DFT results

Compound & Symmetry & Theory & Result \\
\hline
C14H15O22S4Sc3 & P-1 & r2SCAN+rVV10 & dE_g/dP -42.3 meV/GPa; calculated hydrostatic deformation potential of the gap (dE_g/dlnV) 1.23 eV; calculated a$_V$ (lowest direct gap) 1.22 eV; incompressibility K 29.1 GPa \\
Sr$_4$GeN$_4$ & C2/c & DFT-r2SCAN & dE_g/dP 43.9 meV/GPa; calculated hydrostatic deformation potential of the gap (dE_g/dlnV) -3.39 eV; calculated a$_V$ (lowest direct gap) -3.89 eV; incompressibility K 77.3 GPa \\
RbGdTe4 & P4/nbm & r2SCAN+rVV10 & dE_g/dP -21.7 meV/GPa; calculated hydrostatic deformation potential of the gap (dE_g/dlnV) 0.62 eV; calculated a$_V$ (lowest direct gap) 1.28 eV; logarithmic volume derivative of the magnetic moment 0.01; incompressibility K 28.5 GPa \\
Sr2AgAuO4 & C2/m & DFT-r2SCAN & dE_g/dP -7.5 meV/GPa; calculated hydrostatic deformation potential of the gap (dE_g/dlnV) 0.69 eV; calculated a$_V$ (lowest direct gap) -1.11 eV; incompressibility K 91.3 GPa \\
TlZn$_4$Sb$_3$O$_{12}$ & R3 & DFT-r2SCAN & dE_g/dP 41.5 meV/GPa; calculated hydrostatic deformation potential of the gap (dE_g/dlnV) -5.41 eV; calculated a$_V$ (lowest direct gap) -5.13 eV; incompressibility K 130 GPa \\
MgMnV(PO4)2F2 & P1 & r2SCAN+U & dE_g/dP 32.3 meV/GPa; calculated hydrostatic deformation potential of the gap (dE_g/dlnV) -2.47 eV; calculated a$_V$ (lowest direct gap) -2.48 eV; logarithmic volume derivative of the magnetic moment 0.13; incompressibility K 76.5 GPa \\
SrZnCr$_2$O$_8$ & R$\bar{3}$ & DFT-r2SCAN & dE_g/dP -5.3 meV/GPa; calculated hydrostatic deformation potential of the gap (dE_g/dlnV) 0.33 eV; calculated a$_V$ (lowest direct gap) 0.45 eV; incompressibility K 61.3 GPa \\
Cs$_2$Se$_3$ & Cmc2$_1$ & r2SCAN+rVV10 & dE_g/dP -18.6 meV/GPa; calculated hydrostatic deformation potential of the gap (dE_g/dlnV) 0.27 eV; calculated a$_V$ (lowest direct gap) -0.03 eV; incompressibility K 14.3 GPa \\
HfTi$_2$Pd$_4$Sb$_4$ & I$\bar{4}$2m & DFT-r2SCAN & dE_g/dP 6.5 meV/GPa; calculated hydrostatic deformation potential of the gap (dE_g/dlnV) -0.75 eV; calculated a$_V$ (lowest direct gap) -0.99 eV; incompressibility K 116 GPa \\
Rb3CoF6 & C2/m & r2SCAN+U & dE_g/dP 2.0 meV/GPa; calculated hydrostatic deformation potential of the gap (dE_g/dlnV) -0.07 eV; calculated a$_V$ (lowest direct gap) -0.07 eV; logarithmic volume derivative of the magnetic moment 0.01; incompressibility K 37.4 GPa \\
Zn(O$_2$)F$_2$ & P2/c & r2SCAN+rVV10 & dE_g/dP -27.7 meV/GPa; calculated hydrostatic deformation potential of the gap (dE_g/dlnV) 0.56 eV; calculated a$_V$ (lowest direct gap) 0.51 eV; logarithmic volume derivative of the magnetic moment 0.01; incompressibility K 20.0 GPa \\
Ba2CaCuFe2F14 & C2/c & r2SCAN+U & dE_g/dP -68.9 meV/GPa; calculated hydrostatic deformation potential of the gap (dE_g/dlnV) 3.93 eV; calculated a$_V$ (lowest direct gap) 3.93 eV; logarithmic volume derivative of the magnetic moment 0.01; incompressibility K 57.1 GPa \\
Ca$_3$(SeO$_4$)(TeO$_3$)$_2$ & P2$_1$ & DFT-r2SCAN & dE_g/dP -14.8 meV/GPa; calculated hydrostatic deformation potential of the gap (dE_g/dlnV) 0.63 eV; calculated a$_V$ (lowest direct gap) 0.87 eV; incompressibility K 42.6 GPa \\
Y$_4$CoCr$_3$O$_{12}$ & P$\bar{1}$ & r2SCAN+U & dE_g/dP 4.4 meV/GPa; calculated hydrostatic deformation potential of the gap (dE_g/dlnV) -0.90 eV; calculated a$_V$ (lowest direct gap) -1.23 eV; logarithmic volume derivative of the magnetic moment 0.54; incompressibility K 205 GPa \\
RbCe(SO4)2·H2O & P21/c & r2SCAN+U & dE_g/dP -3.4 meV/GPa; calculated hydrostatic deformation potential of the gap (dE_g/dlnV) 0.10 eV; calculated a$_V$ (lowest direct gap) 0.09 eV; logarithmic volume derivative of the magnetic moment 0.02; incompressibility K 28.9 GPa \\
AgMnZrS$_4$ & Imma & DFT-r2SCAN & dE_g/dP -34.7 meV/GPa; calculated hydrostatic deformation potential of the gap (dE_g/dlnV) 2.38 eV; calculated a$_V$ (lowest direct gap) 1.93 eV; logarithmic volume derivative of the magnetic moment 0.42; incompressibility K 68.6 GPa \\